First-principles data

Mo on Ta's site in amorphous Cu50Ta50, mean over sites; RPBE on r2SCAN geometries (remark: not checked against measurements; a learned potential made the glass; some hops don't start from their lowest state; only 2 sites gave a value; sites were chosen for an easy hop of the host's atom); binding energy to a neighbouring Ta vacancy (positive if they attract): -0.34 eV; barrier to hop into a neighbouring Ta vacancy: 0.60 eV
chlorine-terminated silicon (111) surface with one Cl on each topmost atom, recoil ejection of Cl from the surface, kick along the outward normal to the Cl atom, which has 1 Cl-Si bond to the surface and is outermost, 1.15 nm² cell at 0 K; RPBE on r2SCAN geometries (remark: the same calculation in r2SCAN missed its lab check on differences between elements' cohesive energies); frozen-atom removal energy (to take neutral Cl far away with every atom frozen): 3.68 eV
amorphous In-Ga-Zn-O (In:Ga:Zn = 4:2:3), Ga atom (bonded to 4 O; 3.76 Å from the defect) at an O vacancy holding one H (charge +1; as H on metal; the missing O was bonded to 2 In and 2 Zn; nearest metals In at 2.0 Å, Zn at 2.2 Å, In at 2.3 Å, Zn at 2.6 Å and In at 3.4 Å); HSE06 on r2SCAN geometries (remark: such values missed their lab check; a learned potential made the glass); quadrupole coupling C_Q of ⁷¹Ga: 17.8 MHz
the product complex of the gas-phase reaction Si(CH3)3(N(CH3)2) + HOSiH2OSiH2OH → Si(CH3)3(OSiH2OSiH2OH) + HN(CH3)2, singlet; second reactant: a molecular model of a pair of neighbouring silanols; surface modeled: silica; ωB97X-D3(BJ); H-N distance (bond that the reaction forms): 1.02 Å; H-N Mayer bond order (bond that the reaction forms): 0.95
OH-terminated m-ZrO2(-111) (4.5 bridging OH nm⁻²), O atom (in C9H17N2O3Zr; bonded to O and C; one of 2 alike) of the adsorbed product of the step O-Zr(C5H5)(NMe2)2* + O3 → O-Zr(NMe2)2(C5H5O3)* (earlier: ZrCp(NMe2)3 binds at O-H and loses NMe2 as HNMe2), coverage 0.75 per nm²; r2SCAN on r2SCAN+rVV10 geometries (remark: the product may have lower forms; less sure, as electrons probably drifted into a level that the hole pulls down); Bader charge of O (with the core hole, counting its charge): -0.29 e; adsorbate's gain of Bader electrons with the core hole (which overstates the charge transfer): 0.16
amorphous In-Ga-Zn-O (In:Ga:Zn = 3:1:1), O atom (bonded to 4 In; 2.67 Å from the defect) at an O vacancy holding one H (charge +1; as H on metal; the missing O was bonded to 1 In and 3 Zn; nearest metals In at 2.0 Å, Zn at 2.1 Å, Zn at 2.2 Å, Zn at 2.7 Å and Zn at 3.2 Å); r2SCAN (remark: not checked against measurements; a learned potential made the glass; without the cell's charged background, about 0.2 eV higher per unit of positive charge; with the core hole its sign may differ); initial-state O 1s binding-energy shift (relative to its element's mean in the defect-free film): 0.41 eV; initial-state O 1s binding-energy shift (relative to the same atom without the defect): 0.05 eV
second transition state in the aqueous cleavage of the Si-C bond of Si(CH2SiH3)2(OH)-CH2SiH3 (a cluster model of SiC or SiCO) by F⁻, 3 further explicit waters, etchant at 1 mol/L, associative path; at this point: Si-C breaks and H transfer; ωB97M-V/SMD//B3LYP-D4; Si-C Wiberg bond order (bond to the leaving group): 0.17; intrinsic atomic orbital charge on the central Si: 1.70 e; intrinsic atomic orbital charge on the leaving C: -1.20 e
amorphous InGaZnO4 (cooled at 3 K/ps), O atom (neighbours Ga at 1.78 Å (which has 4 O), Zn at 1.98 Å (4 O), In at 2.08 Å (6 O); 3.25 Å from the defect) at an O vacancy holding one H (charge -1; as H on metal; the missing O was bonded to 2 Ga and 2 Zn; nearest metals Zn at 1.3 Å, Zn at 1.6 Å, Ga at 2.3 Å, In at 2.8 Å and Ga at 3.2 Å); HSE06 ΔSCF on r2SCAN geometries (remark: not checked against measurements; a learned potential made the glass; it may ionize in a larger cell; metals trap two of the electrons, and in HSE06 such forms are almost never as stable as charge +1; without the cell's charged background, about 0.2 eV higher per unit of positive charge); core-level O 1s binding-energy shift (relative to its element's mean in the defect-free film): -0.56 eV